First-principles data

r2SCAN+rVV10 run on K2BaSrAs2 (No. 160) finished: formation energy from the elements = -0.94 eV/atom